First-principles data

When an unsupported (101) nanosheet comprising 6 cationic layers of t-HfO$_{2}$ (P42/nmc) (orientation given for a 3.6 × 3.6 × 5.2 Å bulk cell, uncapped, barium doping in the second cation plane, 1 Ba in place of Hf with 1 oxygen vacancy per 45 Å² cell) is calculated with PBEsol on r²SCAN+rVV10 geometries (remark: the same calculation in r2SCAN+rVV10 missed its lab check; the doped film is only metastable; includes the doped film's leaving its phase with the dopants in the middle), the ΔE$_{seg}$(Ba) relative to the central layer, negative favors segregation is 0.005 eV per Ba.
When a free-standing (-111) slab of monoclinic (P21/c) Hf$_{0.5}$Zr$_{0.5}$O$_{2}$ with 6 cation layers (Hf/Zr alternating plane by plane, clean surfaces, 1 substitutional Ba at Hf sites with 1 O vacancy in a 44 Å² lateral cell, dopants in the surface cation layer) is calculated with LDA on r²SCAN+rVV10 geometries (remark: the same calculation in r2SCAN+rVV10 missed its lab check), the ΔE$_{seg}$(Ba) relative to the central layer, negative favors segregation is -2.917 eV per Ba.